Computed values

| Formula | System | Functional | Remark | Dissociation energy D_0 [eV] |
|---|---|---|---|---|
| the gas-phase dissociation ZnClBr⁻ → ZnBr + Cl⁻ | - | ωB97M-V//ωB97X-D3(BJ) | not checked against measurements | 1.94 |
| gas-phase fragmentation of TeH(SH)⁺ to H⁺ and neutral Te(SH) | - | ωB97M-V//ωB97X-D3(BJ) | not checked against measurements | 7.58 |
| the gas-phase dissociation HfCpF3⁻ → HfCpF2⁻ + F | - | ωB97M-V//ωB97X-D3(BJ) | not checked against measurements; the ion is at best metastable; a dipole-bound anion wouldn't show in this basis | 6.14 |
| gas-phase dissociation AlMe(SiH3)⁻ → Al(SiH3)⁻ + CH3 | - | ωB97M-V//ωB97X-D3(BJ) | not checked against measurements | 2.82 |
| unimolecular gas-phase decomposition of the rearranged CuClBr monocation to CuCl + Br⁺ | - | ωB97M-V//ωB97X-D3(BJ) | not checked against measurements; the double hybrid and the other functionals disagree | 3.70 |
| the gas-phase dissociation Ta(O)Me2⁺ → TaMe2⁺ + O | - | ωB97M-V//ωB97X-D3(BJ) | not checked against measurements | 7.45 |
| removal of one neutral CO fragment from the free GaH3(CO)⁻ ion to leave GaH3⁻ | - | ωB97M-V//ωB97X-D3(BJ) | not checked against measurements | 0.54 |
| gas-phase dissociation GeHMeCl2⁻ → GeMeCl2 + H⁻ | - | ωB97M-V//ωB97X-D3(BJ) | not checked against measurements | 3.42 |
| GeCl2(NH2)⁺ → GeCl2⁺ + NH2 (gas phase) | - | ωB97M-V//ωB97X-D3(BJ) | not checked against measurements | 4.03 |
| the gas-phase dissociation AcOEt⁻ (in loosely held pieces) → CH3CH2OCO⁻ + CH3 | parent molecule: ethyl acetate | ωB97M-V//ωB97X-D3(BJ) | not checked against measurements; the ion is at best metastable | 2.32 |
| the gas-phase dissociation VF⁺ → V⁺ + F | - | ωB97M-V//ωB97X-D3(BJ) | not checked against measurements | 4.86 |
| gas-phase dissociation GeH2(NCMe)⁺ → GeH2 + MeCN⁺ | NCMe: acetonitrile | ωB97M-V//ωB97X-D3(BJ) | not checked against measurements | 5.40 |
| the gas-phase dissociation GeF4(NMe3)⁻ → GeF4⁻ + NMe3 | - | ωB97M-V//ωB97X-D3(BJ) | not checked against measurements | 0.24 |
| anion dissociation (SiH3O⁻ → Si(O)H2⁻ + H, gas phase) | parent molecule: siloxy radical | ωB97M-V//ωB97X-D3(BJ) | not checked against measurements | 3.71 |
| the gas-phase dissociation Bi(SH)2⁺ → Bi(SH) + SH⁺ | - | ωB97M-V//ωB97X-D3(BJ) | not checked against measurements | 5.04 |
| gas-phase dissociation AlF3(CO)⁻ → AlF2(CO)⁻ (as loosely held pieces) + F | - | ωB97M-V//ωB97X-D3(BJ) | not checked against measurements | 6.27 |